First-principles data

Y<sub>6</sub>AlSnC<sub>2</sub> (#225) by GGA-PBEsol → bulk modulus 87 GPa
Ba<sub>2</sub>SrSc<sub>4</sub>O<sub>9</sub> (#166) by GGA-PBEsol (remark: doubtful: the cell and its end members may not have kept one structure) → energy of mixing from Ba3Sc4O9 and Sr3Sc4O9 in the R-3m structure 12.15 meV/atom
CaIrGaSi (#160) by HSE (remark: doubtful: it includes the strain energy of another functional's geometry) → energy of formation -0.68 eV/atom
WTa<sub>2</sub>S<sub>5</sub>Te (#156) by rVV10+SOC → density of states within about 0.2 eV of the Fermi level 0.702 states/eV per atom
Ti<sub>3</sub>Rh<sub>2</sub>Ag (#123) by MACE-MPA-0 (machine-learned potential) → volume 15.8 Å³/atom
CdHe<sub>2</sub>SnF<sub>6</sub> (#225) by GGA-PBEsol → mean electron mass 0.46 m_e
Rb2Na2HfTe4 (C222) by r²SCAN (remark: without LO-TO splitting) → top optical phonon 223 cm-1
IrAuSn<sub>4</sub> (#123) by r2SCAN+SOC → density of states within about 0.4 eV of the Fermi level 0.381 states/eV per atom
Ag<sub>2</sub>Cu<sub>2</sub>TiTe<sub>4</sub> (#121), -0.75% biaxial strain in the (001) plane by GGA-PBEsol → energy relative to the unstrained cell 0.594 meV/atom, mean in-plane stress, positive in tension -0.502 GPa
Sn3PtS6Se2 (P3m1), -2.4% uniaxial strain along [11-20] by HSE12 → calculated smallest direct gap 2.439 eV
In<sub>2</sub>AlP<sub>2</sub>As (#119), -1.6% biaxial strain in the (001) plane by r²SCAN → volume 24.3 Å³/atom
HgBe<sub>5</sub>S<sub>3</sub>Se<sub>3</sub> (#156) by PET-OMat-S+D3(BJ) (machine-learned potential) → shear modulus (Hill average) 45.92 GPa, Young's modulus (Hill average) 115.5 GPa, elastic constant C11 139.5 GPa, elastic constant C12 43.28 GPa, elastic constant C13 42.25 GPa, elastic constant C33 182.9 GPa
K2SiCl6 (Fm-3m) by N12 → lowest optical phonon at the zone centre (negative if imaginary) -63.17 cm⁻¹, mean electronic relative permittivity 2.642, long-wavelength refractive index (mean over directions) 1.625, birefringence (extraordinary less ordinary index) 0.000
CuAu<sub>2</sub>AsSe<sub>4</sub> (#121) by optB88-vdW (remark: doubtful: it includes the strain energy of another functional's geometry) → energy of formation 0.06 eV/atom
RhAg<sub>2</sub>Zn<sub>4</sub> (#139) by PET-OMat-S (machine-learned potential) → elastic constant C44 58.47 GPa, Poisson's ratio (Hill average) 0.312, longitudinal speed of sound in a polycrystal 4.336 km/s, transverse speed of sound in a polycrystal 2.267 km/s, elastic Debye temperature 295.7 K
Rb<sub>2</sub>ZrClBr<sub>5</sub> (#107) by GGA-PBEsol → volume 32.6 Å³/atom
Pb<sub>2</sub>GeSi<sub>2</sub> (#166) by r²SCAN → energy of formation 0.27 eV/atom
Cs<sub>3</sub>H<sub>2</sub>F (#71), +0.75% biaxial strain in the (001) plane by GGA-PBEsol → calculated band gap 2.63 eV
Zn4RhNi (I4/mmm) by vdW-DF3-opt2 → volume 15.7 Å³/atom
NbWSiC3 (P3m1) by HSE → energy of formation 0.25 eV/atom
ordered CsK<sub>0.5</sub>Rb<sub>0.5</sub>Se<sub>0.25</sub>S<sub>0.75</sub> (#42) by HSE → volume 42.5 Å³/atom
ZnSn (P-6m2) by r²SCAN → density of states within about 0.2 eV of the Fermi level 0.430 states/eV per atom, mean Fermi velocity 13.48 10⁵ m/s, Drude plasma energy (mean over directions) 10.40 eV, Drude plasma energy (in the basal plane) 10.63 eV, Drude plasma energy (along c) 9.943 eV, resistivity times mean free path, ρλ (mean over directions) 6.840 10⁻¹⁶ Ω m²
Sc<sub>6</sub>Al<sub>2</sub>CN (#225), +2.4% uniaxial strain along [111], other dimensions held by r²SCAN → density of states within about 0.2 eV of the Fermi level 0.326 states/eV per atom, energy relative to the unstrained cell 7.118 meV/atom, uniaxial stress, positive in tension 5.258 GPa
SrNiAuCd (#160) by HISS → volume 23.7 Å³/atom